PET-OMat-S (machine-learned potential) predicts that a Sn_In center in tetragonal InPd6La [P4/mmm] (1 out of 4) has an energy of substitution of -0.26 eV.
BEEF-vdW predicts that a neutral V_Mg center in orthorhombic TiScMgS4 [Imma] (supercell of 28 atoms) has an electronic DOS in a window of about ±0.4 eV centered on the Fermi energy of 0.240 states/eV per atom, a spin polarisation of the electronic states near the Fermi level of 63.24 %, a net μ_spin per cell of 1.999 μ_B and a maximum spin magnetic moment on a single atom of 0.455 μ_B.
WC predicts that the trigonal Cu2SrSe2 (11-20) surface [P-3m1] (d_slab = 8.2 Å) has an ionization potential of 3.72 eV.
SOGGA predicts that trigonal Al3InN2P2 [P3m1] (remark: doubtful: it includes the strain energy of another functional's geometry) has a ΔHf of -0.38 eV atom⁻¹.
vdW-DF3-opt2 gives the trigonal HgNaCsF6 (11-20) surface [P312] (d_slab = 11.8 Å) (remark: doubtful: it includes the strain energy of another functional's geometry) a surface energy of 0.27 J/m².
LDA predicts that triclinic FeGe3 [P-1] has a computed bandgap energy of 0.00 eV.
PET-MAD-S 1.6 (machine-learned potential) predicts that Cd2Zn4S2TeSe3 [Cm] has a ΔHf of -0.81 eV atom⁻¹.
r²SCAN gives the cubic IrRuTaMg (110) surface [F-43m] (d_slab = 19.8 Å) a surface energy of 2.68 J/m².
r²SCAN predicts that a neutral V_As center (site 3 of 3) in tetragonal CuPt3Ca2As4 [P-4m2] (30-atom cell, μi = μi(pure element)) has an energy of formation of 2.43 eV.
r²SCAN predicts that Sn substituting for Ga in Zr4ZnGa [I422] (1 in 4) has an energy of substitution of 0.16 eV.
r²SCAN+D3(BJ) gives orthorhombic PtTaSe5 [Cmcm] an electronic DOS in a window of about ±0.4 eV centered on the Fermi energy of 0.251 states/eV per atom.
PBEsol predicts that monoclinic Bi2Sr2O2Te3 [C2/m] has a computed largest energy gap near the Fermi level of 0.800 eV and a computed HOMO-LUMO energy gap ΔEHL of 0.800 eV.
r²SCAN gives a neutral V_As center (site 3 of 4) in triclinic Al5InP2As4 [P1] (supercell of 24 atoms) (remark: doubtful: the moment doesn't fit the electron count, so bands are partly filled on this k-mesh) a net μ_spin per cell of 0.889 μ_B and a maximum spin magnetic moment on a single atom of 0.101 μ_B.
HSE06 gives the monoclinic Cu2Ag2TeO6 (010) surface [C2/m] (d_slab = 13.2 Å) (remark: not the ground state) a maximum spin magnetic moment on a single atom of 0.755 μ_B.
r²SCAN predicts that rhombohedral ZnMg3Si2O8 [R-3m] has a cell length a of 5.736 angstrom and a unit cell dimension c of 13.90 angstrom.
PBEsol predicts that the rhombohedral Ni7Pd (11-20) surface [R-3m] (d_slab = 3.8 Å) has a surface energy of 2.45 J/m².
HISS gives the rhombohedral Cu3NiCo (11-20) surface [R3m] (d_slab = 5.0 Å) an E_vac − EF of 4.22 eV.
HSE06 predicts that orthorhombic Cd2MgSTe2 [Imm2] has a computed direct gap Eg,dir of 1.889 eV.
r²SCAN predicts that K4ZnSb2 [R-3m] has an electron band mass of 0.25 m₀.
PBEsol gives tetragonal InZn2Y2 [P4/mbm] an electronic DOS in a window of about ±0.4 eV centered on the Fermi energy of 0.766 states/eV per atom.
HSE03 predicts that monoclinic AgSeO3 [P2_1/m] has a computed bandgap energy of 0.00 eV.
PBEsol predicts that a Ca_W center in triclinic WCuO4 (1 out of 4) (remark: not the ground state) has an electronic DOS in a window of about ±0.4 eV centered on the Fermi energy of 0.351 states/eV per atom, a spin polarisation of the electronic states near the Fermi level of -6.22 %, a net μ_spin per cell of 1.983 μ_B and a maximum spin magnetic moment on a single atom of 0.774 μ_B.
r²SCAN gives monoclinic RhLa2CaBa [P2/m] a cell length a of 5.639 angstrom, a unit-cell parameter b of 5.638 angstrom and a unit cell dimension c of 6.074 angstrom.
r²SCAN gives Bi substituting for V in VCo3 [Pm-3m] (1 in 8) an energy of substitution of 3.19 eV.